First-principles data

* Mg on Ga's site in free-standing monolayer GaS: hybrid DFT (HSE06) (remark: such sites, shapes and spins missed their lab check) net spin moment (charge +1) 0.0 μB, distance from the Mg atom to its nearest neighbour, S (charge +1) 2.33 Å, Bader charge of the Mg atom (charge +1) 1.65 e, net spin moment (charge 0) 1 μB, distance from the Mg atom to its nearest neighbour, S (charge 0) 2.38 Å, Bader charge of the Mg atom (charge 0) 1.61 e
* adsorbed layer of atomic phosphorus on MoSi<sub>2</sub>(110) (tetragonal phase, Mo/Si-terminated), supercell area of 1.25 nm²: optB88-vdW//rev-vdW-DF2 (remark: not checked against measurements) mean formation energy per adsorbate (14.4 per nm², against PH3(g) and H2(g)) -0.51 eV, mean formation energy per adsorbate (15.2 per nm², against PH3(g) and H2(g)) -0.45 eV
* (Li, Si)-codoped w-AlN with Li on 12.5% and Si on 25% of cation sites, 0 GPa, Al<sub>30</sub>Si<sub>12</sub>Li<sub>6</sub>N<sub>48</sub> quasirandom supercell, single configuration: DFT (LDA) longitudinal sound speed along c at open circuit 10.67 km/s
* Ru (space group P63/mmc), free-standing 0.64 nm thick (0001) film, 3 atomic layers, with 7.9 O atoms/nm² adsorbed in an ordered layer on the top face, 300 K, current along [1-100]: PBEsol on rescaled r²SCAN geometries (remark: not checked against measurements) ballistic conductance per width 11.1 G₀/nm, ballistic conductance per cross-sectional area 1.36 ×10¹⁵ S/m², ratio to the bulk's ballistic conductance per area 0.958, ratio to the bulk's conductivity (at the same constant relaxation time) 0.608, ratio to the clean film's ballistic conductance (along the same crystal direction) 0.838
* W (space group Im-3m), generalized stacking fault at half the 1/2[1-11] slip vector on (110), short repeat cell: DFT (r2SCAN) (remark: not checked against measurements) generalized stacking fault energy 1951 mJ/m²
* the reaction AlH(acac)* → Al(acac)* + H* on Al/Co-terminated CoAl(110), acac: acetylacetonate: harmonic transition-state theory on r²SCAN+rVV10//rev-vdW-DF2 (remark: the same calculation in rev-vdW-DF2 missed its lab check on barriers; the slab's lower magnetic state isn't used) log10 of the backward rate constant in s⁻¹ (300 °C, per site at unit coverages) 12.5
* gaseous NCl3, name: nitrogen trichloride: ωB97M-V without VV10//ωB97X-D3(BJ) dipole moment 0.41 D, mean static electronic polarizability 8.39 Å³
* diamond cubic Si (space group Fd-3m), C on Si's site next to a vacancy of Si, charge +1, spin 1/2, about C3v symmetry, nucleus: Si with 4 Si at 2.35 to 2.38 Å, 3.4 Å from the atom with the most spin, mean of 3 alike: hybrid DFT (HSE06) (remark: sensitive to the k-mesh; the isotropic part lacks core polarization) isotropic ²⁹Si hyperfine coupling a -32.7 MHz, axial ²⁹Si hyperfine coupling b (A∥ = a + 2b) -7.03 MHz
* gas-phase dissociative ionization e⁻ + nPrSH → nPr + SH⁺ + 2 e⁻, parent molecule: 1-propanethiol: ωB97M-V//ωB97X-D3(BJ) (remark: not checked against measurements) thermochemical threshold energy at 0 K 13.54 eV
* amorphous Al<sub>2</sub>O<sub>3</sub> with 7.2 OH per 100 Å² of surface, reaction Mo(CO)6 → Mo(CO)5* + CO at a full inhibitor layer of ethanethiol (bound by EtSH + OH* → C2H5S* + H2O; 4.5 per nm²), 1.11 nm² slab cell, gas phase at 10 Pa: transition-state theory on rev-vdW-DF2//r²SCAN+rVV10 (remark: not checked against measurements; from a constrained structure, not a true saddle; one patch of a glass that a learned potential made; the slab has a lower form; with estimated vibrations) log10 of the rate constant of the reaction from the adsorbed state in s⁻¹ (250 °C) -14.7
* Cl on O's site in amorphous In-Ga-Zn oxide (In:Ga:Zn = 2:2:1), at an O site originally bonded to Ga at 1.93 Å, In at 2.09 Å, Zn at 2.15 Å, In at 2.15 Å, Fermi level at the conduction band minimum, against ½Cl2 and ½O2: DFT (r2SCAN) (remark: a learned potential made the glass; not checked against measurements; one site in one model) formation energy (charge +1) 2.37 eV
* fluorite CaF<sub>2</sub>, P<sub>Ca</sub> defect: r²SCAN with HSE06 band edges (remark: the host's gap may be too narrow) transition level above valence band (+1/0) 5.57 eV, transition level below conduction band (+1/0) 3.88 eV, transition level above valence band (0/-1) 6.29 eV, transition level below conduction band (0/-1) 3.16 eV, transition level above valence band (-1/-2) 6.74 eV, transition level below conduction band (-1/-2) 2.71 eV